{"compound": "AlH(CH3)2 on EtCp-precovered (3.0 nm⁻²) Al/Ni-terminated NiAl(110)", "system": "slab cell with a surface area of 1.64 nm²", "method": "rev-vdW-DF2", "nearest surface Ni distance from adsorbate Al [angstrom]": 2.46, "d_min(Al_ads-Al_surf) [angstrom]": 2.87, "nearest surface Ni distance from adsorbate H [angstrom]": 1.56, "d_max(Al-C) within the adsorbate [angstrom]": 2.03, "Al–H bond length in the adsorbate [angstrom]": 1.88}